Calculated properties

| formula | space group | case | method | remark | result |
|---|---|---|---|---|---|
| PtGe2 (platinum germanide) | Fm-3m, no. 225 | (3 1 1) surface, film thickness 9.0 Å | HSE | - | E_vac − EF 4.8 eV |
| ZrTi3C2 | P-3m1 | - | DFT-LDA | - | density of states within about 0.4 eV of the Fermi energy 0.887 states/eV per atom |
| (0 1 0) Sc6SiSe3S2 surface | C2/m, no. 12 | film thickness 16.8 Å | r²SCAN | - | surface energy γ 1.0 J/m^2 |
| Zr4NbCN4 | R-3m, no. 166 | neutral C antisite on the N site (next to 6 Zr), 30-atom cell, μi = μi(pure element) | SevenNet-l3i5 (machine-learned potential) | - | ΔEf 1.6 eV |
| ordered InTe0.5S0.5 | R3m, no. 160 | nanosheet, layer count 2 | rVV10 | - | cleavage energy Ecl 0.4 J/m^2 |
| SrTl2O2 | R-3m | - | vdW-DF-cx | - | lowest ω_opt(Γ) (< 0 if imaginary) 39.69 cm^-1 |
| BeGeN2 | - | (110)-cut slab, thickness: approx. 7 Å, indexing: ordered cell, substitution: Cd for outermost Be | rVV10 | - | E_vac − E_VBM 4.4 eV |
| Tl2MnSnCl6 (thallium manganese tin chloride) | R-3, no. 148 | (11-20) surface, film thickness 3.7 Å | r²SCAN+rVV10 | not the ground state; doubtful: it includes the strain energy of another functional's geometry | surface energy γ 0.3 J/m^2 |
| Ru-Co-Ag-Al compound Ru3CoAgAl5 | Cm, no. 8 | neutral vacancy on the Ru sublattice (next to 1 Ag, 7 Al, 2 Co and 4 Ru), supercell of 30 atoms | HSE | - | density of states within about 0.4 eV of the Fermi energy 0.246 states/eV per atom; electron spin polarization in an energy window around EF -2.17 %; total spin moment per cell 8.19 μB; largest on-site spin moment 2.465 μB |
| SrCu2O2 (strontium copper oxide) | I41/amd, no. 141 | P incorporated on the O sublattice, site fraction 1/20 | r²SCAN | - | total spin moment per cell 1 μB; largest on-site spin moment 0.185 μB |
| (0 0 1) Ca2AsH surface | P4/nmm, no. 129 | film thickness 8.1 Å | GGA-PBEsol | - | E_vac − E_CBM 1.6 eV |
| Ba-Pd-Ag-In compound BaPdAg2In4 | R-3m, no. 166 | (10-10) surface, film thickness 5.4 Å | BLYP | - | E_vac − EF 2.9 eV |
| layered LiMoO2 | R-3m, no. 166 | neutral vacancy on the Li sublattice, 28-atom cell, μi = μi(pure element) | TM | doubtful: it includes the strain energy of another functional's geometry | ΔEf 2.4 eV |
| Ag-Cu compound AgCu19 | P-1, no. 2 | neutral vacancy on the Cu sublattice (site 9 of 10), supercell of 40 atoms | r²SCAN | - | density of states within about 0.4 eV of the Fermi energy 0.286 states/eV per atom |
| ordered W0.8Mo0.2C | P-6m2, no. 187 | Ta incorporated on the W sublattice (site 1 of 2), site fraction 1/16 | GGA-PBEsol | - | substitution energy -0.1 eV |
| (0 1 0) MgCd2STe2 surface | Cm, no. 8 | film thickness 4.4 Å | HSE | - | E_vac − E_CBM 3.1 eV |
| Ti2WSeTe5 | Cm | - | optB88-vdW | - | density of states within about 0.4 eV of the Fermi energy 0.745 states/eV per atom |
| La3Ag2NiGa2Sn | Amm2, no. 38 | - | BEEF-vdW | doubtful | mixing enthalpy with respect to P-62m La3Ag2NiSn3 and P-62m La3Ag2NiGa3 0.057 meV per atom |
| Sc6Se5 | C2/m | (010) surface, 11.3 Å film | GGA-PBEsol | - | density of states within about 0.2 eV of the Fermi energy 0.765 states/eV per atom |
| In3Ga3P2As4 | P1, no. 1 | neutral vacancy on the As sublattice (site 4 of 4), 24-atom cell, μi = μi(pure element) | r²SCAN-L | doubtful: it includes the strain energy of another functional's geometry | ΔEf 2.4 eV |
| Ti2TaNbRu2Al10 | I4/mmm | - | SOGGA | - | density of states within about 0.4 eV of the Fermi energy 0.642 states/eV per atom; mixing enthalpy with respect to P4/mmm TiTaRuAl5 and P4/mmm TiNbRuAl5 -0.164 meV per atom |
| U2SO3Cl4 | R3m, no. 160 | - | HISS+SOC | doubtful: it includes the strain energy of another functional's geometry | mixing enthalpy with respect to R-3m UO2Cl2 and R-3m US2Cl2 10.92 meV per atom |
| delafossite CuGaO2 | R-3m, no. 166 | Nb incorporated on the Ga sublattice, 25% Nb-doped | HSE | doubtful: differences from other cells or methods may come from unequal k-meshes, smearings or other settings | largest on-site spin moment 0.997 μB |
| InGaAlAs3 (indium gallium aluminum arsenide) | P3m1, no. 156 | - | PET-MAD-S 1.6 (machine-learned potential) | - | Voigt–Reuss–Hill shear modulus 33.34 GPa; isotropic Young's modulus in the Voigt–Reuss–Hill (VRH) scheme 84.82 GPa; C11 112.0 GPa; C12 39.21 GPa; C13 33.07 GPa; C33 123.4 GPa |
| Rb2TcCl6 (rubidium technetium chloride) | Fm-3m, no. 225 | neutral vacancy on the Tc sublattice, 36-atom cell, μi = μi(pure element) | r²SCAN | - | ΔEf 6.0 eV |
| (1 1 0) half-Heusler YbPtSb surface | - | film thickness 9.2 Å | SOGGA | - | density of states within about 0.2 eV of the Fermi energy 0.682 states/eV per atom |
| Mg-La-Al compound Mg2La3Al7 | R-3m, no. 166 | Zn incorporated on the Al sublattice (7-fold site), site fraction 1/28 | r²SCAN | - | density of states within about 0.4 eV of the Fermi energy 0.394 states/eV per atom |
| Cu2HgIn2S5 (copper mercury indium sulfide) | Cm, no. 8 | (0 1 0) surface, film thickness 3.9 Å | HSE | doubtful: it includes the strain energy of another functional's geometry | surface energy γ 0.3 J/m^2 |
| Ba2CuH6 (barium copper hydride) | I4/mmm, no. 139 | - | MACE-MPA-0 (machine-learned potential) | - | mean atomic volume 14 Å³ per atom |
| Sc-U-Re compound ScURe4 | P63mc, no. 186 | - | DFT-LDA | - | density of states within about 0.4 eV of the Fermi energy 1.679 states/eV per atom; electron spin polarization in an energy window around EF 16.89 %; largest on-site spin moment 0.788 μB |
| Ag-Al compound Ag2Al3 | R-3m, no. 166 | - | r²SCAN | - | a-axis length 2.944 Å; unit cell dimension c 32.70 Å; crystal density 6.021 g/cc; ⟨dNN⟩ 2.761 Å; shortest interatomic contact 2.758 Å |
| Ni-Cu-Al compound Ni2CuAl4 | Cm, no. 8 | - | HSE | - | density of states within about 0.4 eV of the Fermi energy 0.291 states/eV per atom |